rearranged form of amorphous HfO2 with F, then modified (added HF: 1.7 per nm²), recoil ejection of HfF5 from the surface, collective kick of the HfF₅ unit (shared ligands in) along the surface normal, outward, 1 Hf–O and 4 F–Hf bonds to the surface, Hf at −1.84 Å relative to the highest atom, 1.19 nm² cell, 0 K by r²SCAN molecular dynamics (remark: not checked against measurements; may be off, as the trajectory didn't conserve energy well; a weaker kick sends it skimming sideways, and might free it in the end; a learned potential made the glass; the threshold for a recoil of one of its atoms alone could be quite different) => threshold recoil energy at which the Hf leaves as HfF₄ 9.99 eV
NO adsorbed on the Ir(100) surface by RPBE//rev-vdW-DF2 (remark: the same calculation in rev-vdW-DF2 missed its lab check on binding energies) => ΔG of adsorption at 200 °C and a pressure of 10 Pa, harmonic adsorbate model -0.77 eV, ΔG of adsorption at 300 °C and a pressure of 10 Pa, harmonic adsorbate model -0.52 eV, ΔG of adsorption at 400 °C and a pressure of 10 Pa, harmonic adsorbate model -0.28 eV
elementary step Pt(CH₂CHCH₂)(CH₂CHCH)* + * → Pt(CH₂CHCH₂)* + CH₂CHCH* on Pt(111) by harmonic transition-state theory on rev-vdW-DF2 (remark: this method missed its lab check on barriers) => decadic logarithm of the forward rate coefficient in s⁻¹ at 200 °C 9.4, decadic logarithm of the forward rate coefficient in s⁻¹ at 300 °C 10.0, decadic logarithm of the forward rate coefficient in s⁻¹ at 400 °C 10.4, log10 of the site-normalized backward rate constant in s⁻¹ at unit coverages, 300 °C 9.2
MoO₂Br₂(ads) → MoOBr₂(ads) + O(ads) on Mo(321) at a Si precoverage of 5.4 nm⁻², surface cell area 1.11 nm² by harmonic transition-state theory on rev-vdW-DF2 (remark: this method missed its lab check on clean surfaces' barriers; may be too fast, as any rise to the separated fragments isn't counted) => log10 of the reaction probability per gas-surface collision at 300 °C 0.0
the reaction Al(CH3CH(CH2)CH3)3* → Al(CH3CH(CH2)CH3)2* + CH3CH(CH2)CH3* on Al-terminated θ-CuAl2(001) precovered with 5.5 I per nm², 1.83 nm² cell by optB88-vdW//rev-vdW-DF2 (remark: the same calculation in rev-vdW-DF2 missed its lab check on clean surfaces' barriers; it may split as it lands; the surface itself rearranges; the layer rearranges into a higher form than its reference, and a lower one may exist; the search may have missed a lower arrangement of the layer; only an estimate, as no saddle converged) => E_TS − E_IS, with the adsorbed reactant as initial state 0.87 eV
aqueous GaF₂(H₂O)-OGa(OH)₂(H₂O) + HF + H₃O⁺ reaction (Ga–O cleavage, Ga₂O₃ cluster model), 3 additional explicit water molecules, 1 M preassociated etchant, incoming ligand binds to the metal first by r²SCAN-D4/SMD//B3LYP-D4 (remark: this method missed its lab check; includes the metal's uptake of water; the metal may hold too few waters; forms with a further bridge, which can be much lower, were left out) => relative Gibbs energy of the pre-reactive complex (25 °C, separated reactants as zero) -67.1 kJ mol⁻¹, G(TS1) − G(separated reactants) for Ga–F bond formation with H transfer at 25 °C -50.7 kJ mol⁻¹, relative free energy ΔG of IM1 at 25 °C (bond still intact, new ligand other than water at the metal centre, separated reactants taken as zero) -82.1 kJ mol⁻¹, ΔG‡(TS2, H transfer) measured from the separated reactants at 25 °C -45.0 kJ mol⁻¹, relative free energy of the bond-intact second intermediate bearing a new non-aqua ligand on the metal (25 °C, sum of isolated reactants set to zero) -42.1 kJ mol⁻¹, ΔG‡ for Ga-O cleavage with H transfer via TS3 measured from the separated reactants at 25 °C -36.2 kJ mol⁻¹
substitutional Ti_Sc at the coincidence boundary between Al₃Sc (111) and Si-terminated 3C-SiC (111), substituting at the Sc site of greatest compression, areal density one solute per 1.16 nm², 4:13 cell matching, rotation angle 13.9°, SiC in-plane strains of 4.1% and 4.1% by r2SCAN (remark: not checked against measurements; an idealized interface, with no sites tried inside the SiC) => segregation energy relative to a substitutional site in bulk Al₃Sc (negative = favorable segregation) -0.80 eV
Ga_As near the Al₂O₃/cation-terminated In₀.₅Ga₀.₅As(001) interface, IF 1, upper cation-terminated (001) In₀.₅Ga₀.₅As face against Al₂O₃, depth 5.0 Å in In₀.₅Ga₀.₅As, NN: 2 Ga, 2 In by HISS (remark: one site in one model; the same calculation in HSE06 missed its lab check) => Hubbard U of the defect level, U_eff, with q = -1 as the middle charge state 0.40 eV
amorphous indium gallium zinc oxide with an atomic ratio of In:Ga:Zn = 4:1:1, O atom (bonded to 3 In; 3.39 Å from the defect) at interstitial H (charge -1; as a hydroxyl; nearest metals In at 2.6 Å, In at 2.6 Å, In at 2.7 Å, Ga at 3.1 Å and In at 3.1 Å) by LAK on r²SCAN geometries (remark: such values missed their lab check; a learned potential made the glass; metals trap two of the electrons, and in HSE06 such forms are almost never as stable as charge +1; includes a lasting rearrangement of the glass) => ¹⁷O NMR quadrupolar coupling parameter C_Q 4.58 MHz
HfZrO4 in Pc, Si on Hf's site, net spin 0 μB at charge 0 and 1 μB at charge -1, in a metastable form at charge 0 by r2SCAN (remark: this method missed its lab check) => ε(0/1-) − E_v 4.02 eV, E_c − ε(0/1-) 0.44 eV
bare Si₀.₅Ge₀.₅(100) in the p(2×2) buckled-dimer reconstruction, etch step CH2F2(g) → CH2F (on 1 Ge) + F (on 1 Si) (CH2F2 breaking its C-F bond), 1.22 nm² surface cell by r²SCAN+rVV10 (remark: not checked against measurements; one random arrangement of the alloy) => forward barrier from the adsorbed state 0.24 eV, transition state energy E_TS referenced to the free reactants -0.04 eV, reverse barrier 2.49 eV, overall energy barrier (largest rise from any state to a later one) 0.24 eV
ZrO₂ in #14, baddeleyite cell with a < b < c and β = 99°, tensile strain along [010] under uniaxial-stress conditions by r2SCAN => ε_trans along [100] at ε_axial = +11.2% -4.4 %, ε_trans along [100] at ε_axial = +11.6% -4.4 %, ε_trans along [100] at ε_axial = +11.9% -4.2 %
displacement of 2 H₂O from aqueous [Pt(C₃H₂O₄)(H₂O)₂] by C₃H₂O₄²⁻ to form [Pt(C₃H₂O₄)₂]²⁻, ligand, in any protonation state: malonate by ωB97M-V/C-PCM//B3LYP-D4 with no outer waters (remark: the same calculation in ωB97M-V/SMD missed its lab check; a structure keeps a stray imaginary mode) => log10 of the complex formation constant at 25 °C 24.3
hydroxylated α-cristobalite SiO₂(101) (single silanols, 4.9 OH/nm²), intact adsorbed Zr(NMe2)4, adsorbate coverage of 0.61 per nm² by r²SCAN on r²SCAN+rVV10 geometries (remark: at best metastable, as a reacted form is lower) => adsorbate-induced vacuum level shift relative to the adsorbate-free surface -0.92 eV
bare Cu(100) surface, Cl atom (bonded to Hf, and to Cu of the surface; one of 4 alike) of intact adsorbed HfCl4, adsorbate coverage of 0.99 per nm² by r²SCAN+rVV10 => d(Cl–Hf) 2.45 angstrom, chlorine–copper bond distance to the surface 2.42 angstrom, vertical position with respect to the top non-H surface atom prior to adsorption 2.5 angstrom
HfO₂ + 12.5 at.% La (cation basis), orthorhombic Pbca, antipolar, with 3.12% of O sites empty to balance the dopant charge, Hf₂₈La₄O₆₂ SQS supercell, one configuration, matched to the polar phase's (001) plane at -2% biaxial strain, own lowest-energy orientation by r2SCAN (remark: not checked against measurements; the polar phase is strongly distorted) => total energy relative to the ferroelectric orthorhombic (Pca2_1) film -29.5 meV per formula unit